First-principles data

[HSE06+SOC] Cu2SiSe3 (Cmc21): undoped Seebeck coefficient (a, 900 K) = -465 μV/K, undoped Seebeck coefficient (b, 900 K) = -213 μV/K, undoped Seebeck coefficient (c, 900 K) = -404 μV/K
[r2SCAN+SOC] Y3In3HfSe8 (R-3m) (remark: The undoped crystal's own electrons and holes change the coefficient by 10 μV/K or more up to 10¹⁸ per cm³ at 600 K and up to 10¹⁹ at 900 K, and the second set's often at heavier doping and lower temperature too. Those values hang on the gap, and on giving electrons and holes the same relaxation time. r2SCAN usually makes a gap too narrow. HSE06 gives these bands a gap of 0.60 eV): undoped Seebeck coefficient (a, 300 K) = -103 μV/K, undoped Seebeck coefficient (a, 600 K) = -71 μV/K, undoped Seebeck coefficient (a, 900 K) = -53 μV/K, undoped Seebeck coefficient (c, 300 K) = 648 μV/K, undoped Seebeck coefficient (c, 600 K) = 392 μV/K, undoped Seebeck coefficient (c, 900 K) = 310 μV/K
[r2SCAN+SOC] LiCuO (I4/mmm) (remark: The undoped crystal's own electrons and holes change the coefficient by 10 μV/K or more up to 10¹⁸ per cm³ at 900 K, and the second set's often at heavier doping and lower temperature too. Those values hang on the gap, and on giving electrons and holes the same relaxation time. r2SCAN usually makes a gap too narrow. HSE06 gives these bands a gap of 2.29 eV): undoped Seebeck coefficient (900 K) = -735 μV/K
[HSE06+SOC] sulvanite-type Cu3NbTe4: undoped Seebeck coefficient (900 K) = 340 μV/K
[r2SCAN+SOC] ordered Mg0.5Cd0.5Te (P3m1): undoped Seebeck coefficient (900 K) = -627 μV/K
[r2SCAN+SOC] Cu2HgSiSe2S2 (Fmm2) (remark: The undoped crystal's own electrons and holes change the coefficient by 10 μV/K or more up to 10¹⁸ per cm³ at 600 K and up to 10¹⁹ at 900 K, and the second set's often at heavier doping and lower temperature too. Those values, of which some even have their sign reversed, hang on the gap, and on giving electrons and holes the same relaxation time. r2SCAN usually makes a gap too narrow. HSE06 gives these bands a gap of 1.30 eV): undoped Seebeck coefficient (c, 300 K) = -584 μV/K, undoped Seebeck coefficient (c, 600 K) = -273 μV/K, undoped Seebeck coefficient (c, 900 K) = -169 μV/K
[HSE06+SOC] Li2BaSi (Pmmn): undoped Seebeck coefficient (300 K) = 22 μV/K, undoped Seebeck coefficient (600 K) = 20 μV/K, undoped Seebeck coefficient (900 K) = 15 μV/K
[r2SCAN+SOC] Ge3AsP2 (C2/m) (remark: The undoped crystal's own electrons and holes change the coefficient by 10 μV/K or more up to 10¹⁹ per cm³ at 900 K, and the second set's often at heavier doping and lower temperature too. Those values hang on the gap, and on giving electrons and holes the same relaxation time. r2SCAN usually makes a gap too narrow. HSE06 gives these bands a gap of 1.07 eV): undoped Seebeck coefficient (best conducting, 600 K) = 421 μV/K, undoped Seebeck coefficient (best conducting, 900 K) = 264 μV/K, undoped Seebeck coefficient (second, 600 K) = -249 μV/K, undoped Seebeck coefficient (second, 900 K) = -187 μV/K, undoped Seebeck coefficient (third, 600 K) = -696 μV/K, undoped Seebeck coefficient (third, 900 K) = -572 μV/K